Computed values

| crystal | symmetry | case | theory | remark | result | measured |
|---|---|---|---|---|---|---|
| chromium monophosphide(100) surface | I4₁md, #109 | 7.5 Å thick | GGA-PBEsol | doubtful | ⟨dNN⟩ 2.285 Å; height difference between the highest and lowest nuclei in the film 6.342 Å; min. internuclear distance 2.250 Å | - |
| La₂Cu₅PdAl intermetallic | Cm, #8 | - | GGA-PBEsol | doubtful: the cell and its end members may not have kept one structure | ΔE_mix vs. P3̄m1 La₂Pd₆Al and P3̄m1 La₂Cu₆Al 8.381 meV/atom | - |
| lithium niobite (LiNbO₂) | - | Mn substitutional on Li, site fraction 1/8 | r2SCAN meta-GGA | - | total spin moment per cell 4.002 μ_B; maximum local spin moment 4.224 μ_B | - |
| PdIn | Pm-3m | Rh substituting for In, 25% Rh | r2SCAN+rVV10 | - | density of states N(E) averaged over approximately EF ± 0.4 eV 0.619 states/eV per atom | - |
| ferrous tantalate | C2/m, #12 | - | r2SCAN meta-GGA | - | cell parameter a 9.805 Å; b-axis lattice constant 3.774 Å; cell length c 6.598 Å; D_calc 7.692 g cm⁻³; ⟨dNN⟩ 1.877 Å; cell angle beta (conventional cell) 114.7 deg | FeTa2O6 (tapiolite, P42/mnm): density = 7.9 g/cm³ |
| ordered W₀.₂₅Mo₀.₇₅P₁.₅As₀.₅ | Cm, #8 | Ge substitutional on P (site 2 of 6), site fraction 1/18 | GGA-PBEsol | - | substitutional energy 1.06 eV | - |
| Hf₅Te₄ (hafnium telluride) | I4/m, #87 | Sr substitutional on Hf (13-fold site), site fraction 1/15 | r2SCAN meta-GGA | - | cell parameter a 10.85 Å; cell length c 3.865 Å; mean dopant-site bond length (CN = 13) 3.409 Å; volumetric strain based on volume per atom 4.369 % | - |
| Mg2CdZnO4 | Cm | (010) surface, 8.3 Å film | HISS | - | E_vac − E_CBM 3.08 eV | - |
| Pt₃NiO₈ (platinum nickel oxide) | - | neutral Ni antisite on the Pt site in a sheet, 36-atom host supercell | HSE06 hybrid DFT | - | E_vac − E_CBM 6.40 eV | - |
| Cu₂SiTe₃(100) surface | Imm2, #44 | 4.2 Å thick | r2SCAN meta-GGA | - | E_vac − E_CBM 3.87 eV | - |
| TiCoNiZn intermetallic | I4̄m2, #119 | (100) surface, 3.8 Å thick | HSE06 hybrid DFT | - | calculated band-gap energy 0.00 eV | - |
| Pd₂Ag₇ intermetallic | P3̄1m, #162 | (0001) surface, 6.9 Å thick | HSE06 hybrid DFT | - | calculated band-gap energy 0.00 eV | - |